Computed values

Calculations on the F–vacancy complex (F_N–V_Ga) in gallium nitride (total magnetic moment 2 μB for q = +1 and 1 μB for q = 0) with DD-r²SCAN (remark: the spin is unsure; such values missed their lab check) yield an E(q = +1, Req of q = 0) − E(q = +1, Req of q = +1) of 0.57 eV, a Huang–Rhys factor in charge state +1, starting from the geometry of charge state 0 of 14, an effective phonon energy at charge +1, +1/0 configuration coordinate of 35 meV, an E(q = 0, Req of q = +1) − E(q = 0, Req of q = 0) of 0.65 eV, a Huang–Rhys factor in charge state 0, starting from the geometry of charge state +1 of 15 and an effective phonon energy at charge 0, +1/0 configuration coordinate of 38 meV.
Calculations on Si-site Ir in low quartz (silica) (M_tot = 1 μ_B at q = -2, M_tot = 2 μ_B at q = -3, metastable state at q = -2) with HSE06 hybrid DFT (remark: the spin is unsure; a lower electronic state was found; an unsure charge correction; such values missed their lab check) yield an E(q = -2, Req of q = -3) − E(q = -2, Req of q = -2) of 1.36 eV, a Huang–Rhys factor in charge state -2, starting from the geometry of charge state -3 of 51, an effective phonon energy at charge -2, -2/-3 configuration coordinate of 21 meV, an E(q = -3, Req of q = -2) − E(q = -3, Req of q = -3) of 1.65 eV, a Huang–Rhys factor in charge state -3, starting from the geometry of charge state -2 of 53 and an effective phonon energy at charge -3, -2/-3 configuration coordinate of 26 meV.
With DD-r²SCAN, we obtain for As on Si's site next to a vacancy of C in 4H-SiC [P63mc] (on the hexagonal site of Si and the quasi-cubic site of C, net spin 1 μB at charge 0 and 0 μB at charge -1) (remark: such values missed their lab check) an E(q = 0, Req of q = -1) − E(q = 0, Req of q = 0) of 0.58 eV, a Huang–Rhys factor in charge state 0, starting from the geometry of charge state -1 of 18, an effective phonon energy at charge 0, 0/-1 configuration coordinate of 29 meV, an E(q = -1, Req of q = 0) − E(q = -1, Req of q = -1) of 0.56 eV, a Huang–Rhys factor in charge state -1, starting from the geometry of charge state 0 of 14 and an effective phonon energy at charge -1, 0/-1 configuration coordinate of 37 meV.
With r2SCAN meta-GGA, we obtain for interstitial Rh in baddeleyite-type hafnium oxide (total magnetic moment 1 μB for q = 0 and 0 μB for q = -1) (remark: one charge is never the lowest (negative U); such values missed their lab check) an E(q = 0, Req of q = -1) − E(q = 0, Req of q = 0) of 1.14 eV and an E(q = -1, Req of q = 0) − E(q = -1, Req of q = -1) of 1.66 eV.